First-principles data

A Cl atom (in Cl3W; bonded to W, and to Rh of the surface) of the adsorbed product of the step WCl4* → WCl3* + Cl* (earlier: WCl5 dissociates at its bond to Cl) on pristine rhodium (111) substrate (surface coverage 1.01 nm⁻²) was studied in r2SCAN ΔSCF on r2SCAN+rVV10 geometries (remark: its lab check passed, but had no case like this; the product may have lower forms), where its BE(Cl 2p3/2) relative to the Fermi edge with single-line experimental calibration equals 198.81 eV.
A Cl atom (bonded to Zr) of intact adsorbed ZrCl4 on amorphous HfO2 with 6.7 F per nm² (coverage 0.84 per nm²) was studied in HSE06 ΔSCF on r2SCAN+rVV10 geometries (remark: its lab check passed, but had no case like this; one small patch, and a learned potential made the glass; the surface is metastable, as it has a lower form; a bond of the surface opens), where its E$_B$(Cl 2p3/2) (adsorbate-free surface E$_{vac}$ = 0, calibrated to one experimental line) equals 204.79 eV.
A Cl atom (bonded to 3 W of the surface; one of 4 alike) of reacted SnCl4 (split into Sn (on W) and 4 × Cl (on W)) on bare W(110) (coverage 0.88 per nm²) was studied in PBEsol ΔSCF on r2SCAN+rVV10 geometries (remark: its lab check passed, but had no case like this; other products may be lower), where its BE(Cl 2p3/2) relative to the Fermi edge with single-line experimental calibration equals 199.64 eV.
A Cl atom (bonded to 3 Ta of the surface) of the adsorbed product of the step BCl3 → BCl2* + Cl* on pristine tantalum (110) substrate (surface coverage 0.81 nm⁻²) was studied in RPBE ΔSCF on r2SCAN+rVV10 geometries (remark: its lab check passed, but had no case like this; the product may have lower forms), where its BE(Cl 2p3/2) relative to the Fermi edge with single-line experimental calibration equals 199.74 eV.
A Cl atom (in Cl2Si; bonded to Si; one of 2 alike) of the adsorbed product of the step SiCl3* → SiCl2* + Cl* (earlier: Si2Cl6 dissociates at its bond to SiCl3; SiCl3 = trichlorosilyl) on bare wurtzite ZnO(10-10) (coverage 0.75 per nm²) was studied in PBEsol ΔSCF on r2SCAN+rVV10 geometries (remark: its lab check passed, but had no case like this; the product may have lower forms), where its E$_B$(Cl 2p3/2) (adsorbate-free surface E$_{vac}$ = 0, calibrated to one experimental line) equals 205.45 eV.
A Cl atom (in BCl2; bonded to B, and to Co of the surface; one of 2 alike) of the adsorbed product of the step BCl3 → BCl2* + Cl* on pristine cobalt (0001) substrate (surface coverage 1.19 nm⁻²) was studied in r2SCAN ΔSCF on r2SCAN+rVV10 geometries (remark: its lab check passed, but had no case like this; the product may have lower forms), where its BE(Cl 2p3/2) relative to the Fermi edge with single-line experimental calibration equals 199.11 eV.
Within HSE06 ΔSCF on r2SCAN+rVV10 geometries, a Cl atom (bonded to 2 Ga of the surface) of reacted BCl3 (split into BCl2 (on Ga and O) and Cl (on Ga)) on pristine β-Ga$_2$O$_3$(010) (surface coverage 0.73 nm⁻²) (remark: its lab check passed, but had no case like this; the surface is metastable, as it has a lower form; other products may be lower) is found to have an E$_B$(Cl 2p3/2) (adsorbate-free surface E$_{vac}$ = 0, calibrated to one experimental line) of 205.20 eV.
Within PBEsol ΔSCF on r2SCAN+rVV10 geometries, a Cl atom (in Cl3Ti; bonded to Ti) of the adsorbed product of the step TiCl4 → TiCl3* + Cl* on bare Al(111) (coverage 0.91 per nm²) (remark: its lab check passed, but had no case like this; the product may have lower forms) is found to have a BE(Cl 2p3/2) relative to the Fermi edge with single-line experimental calibration of 198.46 eV.
Within r2SCAN ΔSCF on r2SCAN+rVV10 geometries, a Cl atom (in Cl4W; bonded to W) of reacted WCl6 (split into Cl4W (on Ru) and 2 × Cl (on Ru)) on pristine ruthenium (0001) substrate (surface coverage 0.99 nm⁻²) (remark: its lab check passed, but had no case like this; other products may be lower) is found to have a BE(Cl 2p3/2) relative to the Fermi edge with single-line experimental calibration of 198.09 eV.
Within HSE06 ΔSCF, an added Cl atom (bonded to 3 In at 2.57 to 2.67 Å; 1.5 Å into the amorphous InGaZnO4 from the interface) at an O vacancy with added Cl (charge +1; 1.5 Å into the amorphous InGaZnO4 from the interface) in a stack of amorphous SiO2 on amorphous InGaZnO4 (remark: atoms' shifts narrowly missed their lab check; one small model of the interface) is found to have a Cl 2p3/2 BE vs. amorphous InGaZnO$_4$ VBM (calibrated to one measured line) of 197.76 eV.
Within HSE06 ΔSCF on r2SCAN+rVV10 geometries, a Cl atom (bonded to Ti, and to Zr of the surface; one of 2 alike) of intact adsorbed TiCl4 on ZrO$_2$(-111) (monoclinic, hydroxylated, bridging OH at 4.5 nm⁻²) (surface coverage 0.75 nm⁻²) (remark: its lab check passed, but had no case like this; a bond of the surface opens) is found to have an E$_B$(Cl 2p3/2) (adsorbate-free surface E$_{vac}$ = 0, calibrated to one experimental line) of 203.39 eV.
A Cl atom (bonded to Mo) of intact adsorbed MoO2Cl2 on pristine copper (100) substrate (surface coverage 0.99 nm⁻²) was studied in RPBE ΔSCF on r2SCAN+rVV10 geometries (remark: its lab check passed, but had no case like this; at best metastable, as a reacted form is lower; a charge-transfer final state, so the main line may lie higher), where its BE(Cl 2p3/2) relative to the Fermi edge with single-line experimental calibration equals 198.50 eV.
A Cl atom (bonded to Al; accepting 2 H bonds from N) of intact adsorbed AlMe2Cl on β-Si3N4(10-10) with 4.5 NH2 and 4.5 NH per nm² (coverage 0.76 per nm²) was studied in PBEsol ΔSCF on r2SCAN+rVV10 geometries (remark: its lab check passed, but had no case like this), where its E$_B$(Cl 2p3/2) (adsorbate-free surface E$_{vac}$ = 0, calibrated to one experimental line) equals 203.20 eV.
A Cl atom (bonded to Zr) of intact adsorbed ZrCl4 on hydroxylated anatase TiO$_2$(001) at a terminal OH coverage of 4.7 nm⁻² (surface coverage 0.78 nm⁻²) was studied in HSE06 ΔSCF on r2SCAN+rVV10 geometries (remark: its lab check passed, but had no case like this; the real surface's full reconstruction is left out), where its E$_B$(Cl 2p3/2) (adsorbate-free surface E$_{vac}$ = 0, calibrated to one experimental line) equals 203.25 eV.
A Cl atom (in Cl3Si; bonded to Si, and to Pd of the surface) of reacted SiCl4 (split into Cl3Si (on Pd) and Cl (on Pd)) on bare Pd(111) (coverage 0.95 per nm²) was studied in r2SCAN ΔSCF on r2SCAN+rVV10 geometries (remark: its lab check passed, but had no case like this; other products may be lower), where its BE(Cl 2p3/2) relative to the Fermi edge with single-line experimental calibration equals 198.22 eV.
A Cl atom (in ClGa; bonded to Ga; accepting an H bond from O) of the adsorbed product of the step O-GaCl2* + H → O-GaCl* + HCl (earlier: GaCl3 monomer binds at O-H and loses Cl as HCl) on α-cristobalite SiO$_2$(101) surface with 4.9 single silanol groups per nm² (surface coverage 0.61 nm⁻²) was studied in r2SCAN ΔSCF on r2SCAN+rVV10 geometries (remark: its lab check passed, but had no case like this; the product may have lower forms), where its E$_B$(Cl 2p3/2) (adsorbate-free surface E$_{vac}$ = 0, calibrated to one experimental line) equals 204.75 eV.